{"formula": "OSiO adsorbed on Si-terminated CoSi2(111)", "xc": "rev-vdW-DF2", "sum of net atomic Bader charges over the adsorbate [e]": -1.38, "adsorption-induced work function change at a coverage of one adsorbate per 1.12 nm² [eV]": 0.14, "highest-frequency harmonic mode of the adsorbate [cm⁻¹]": 848}
{"formula": "O2 adsorbed on Ru(0001) precovered with 1.3 dmpd per nm²", "case": "1.59 nm² cell, dmpd: 2,4-dimethylpentadienyl", "xc": "rev-vdW-DF2", "remark": "an adsorbed state may be short-lived; only a state on top of the layer, and a chemisorbed one may have been missed", "sum of net atomic Bader charges over the adsorbate [e]": -0.22, "Δφ on adsorption [eV]": 0.40, "highest-frequency harmonic mode of the adsorbate [cm⁻¹]": 1342}